Computed values

At the r2SCAN+D3(BJ) level, In₃Al₃SbP₂As₃ in P31m shows a hole eff. mass (directional harmonic avg.) of 0.228 m_0, a G_VRH of 35.13 GPa, a Hill-averaged Young's modulus of 90.05 GPa, a maximum zone-centre vibrational frequency of the computational cell of 401.2 1/cm, an InAlPAs–InAlSbAs mixing energy (P3m1 endmembers as reference) of -8.801 meV/atom and a Poisson's ratio (Hill) of 0.282.

According to DFT-LDA, an atomically thin sheet of GeSn₂S₃Se₃ in Cm (2 monolayers) has a hole eff. mass (directional harmonic avg.) of 0.460 m_0.

At the r2SCAN meta-GGA level, HfZrSn2S8 in C2/m shows a hole eff. mass (directional harmonic avg.) of 0.736 m_0 and a ZrSnS₄–HfSnS₄ mixing energy (Imma endmembers as reference) of 0.166 meV/atom.

At the r2SCAN meta-GGA level, CdGeSe₂ in R3m (remark: doubtful: the gap is so narrow that the bands may be inverted) shows a hole eff. mass (directional harmonic avg.) of 0.631 m_0.

At the DFT-LDA level, an atomically thin sheet of r-boron nitride in R3m (3 monolayers) shows a hole eff. mass (directional harmonic avg.) of 1.101 m_0.

At the DFT (PBEsol) level, Y₂Sc₂Ga₃N₇ in Imm2 shows a hole eff. mass (directional harmonic avg.) of 0.436 m_0 and a maximum zone-centre vibrational frequency of the computational cell of 655.9 1/cm.

At the PBE+D3(BJ) level, an atomically thin sheet of 2H β-gallium monoselenide (3 monolayers) shows a hole eff. mass (directional harmonic avg.) of 1.797 m_0.

At the PBE+D3(BJ) level, an atomically thin sheet of ZrSn₂S₆ in C2/m (1-layer-thick film) shows a hole eff. mass (directional harmonic avg.) of 0.348 m_0.

At the mBJ level, Sc₃GaBAl₃N₈ in Pm shows a hole eff. mass (directional harmonic avg.) of 1.628 m_0.

At the optB88-vdW level, zinc silicon nitride in P3m1 shows a hole eff. mass (directional harmonic avg.) of 0.673 m_0, a G_VRH of 89.86 GPa, a Hill-averaged Young's modulus of 226.9 GPa, an elastic modulus C11 of 284.5 GPa and an elastic modulus C12 of 99.63 GPa.

According to revPBE, Hf₂N₂S in P6₃/mmc has a hole eff. mass (directional harmonic avg.) of 0.423 m_0.

According to rev-vdW-DF2, an atomically thin sheet of SnGeS₂ in Pmc2₁ (1-layer-thick film) (remark: doubtful) has a hole eff. mass (directional harmonic avg.) of 0.893 m_0.